1. CoNiTi2O6 (space group R3, No. 146), uniaxial strain ∥ [0001]: +1.5%: GGA-PBEsol unit-cell edge length a 4.991 angstrom, cell parameter along the c axis 13.85 angstrom, ρ 5.158 g/cc, avg. NN distance r_NN 1.905 angstrom, minimum first-shell coordination distance d_min of Ti 1.873 angstrom, distance from Ti to its farthest first-shell neighbor 2.100 angstrom
2. TiCo2Ni (space group P4/mmm), +1.6% biaxial strain in the (100) plane, other dimensions held: GGA-PBEsol magnetization M 0.43 μB per atom
3. ScGaSb2 (space group P3m1, No. 156): GGA-PBEsol V/N 31.6 Å³/atom
4. lanthanum oxytelluride (space group I4/mmm, No. 139): r²SCAN (remark: without LO-TO splitting) ω_max(Γ) 416 cm-1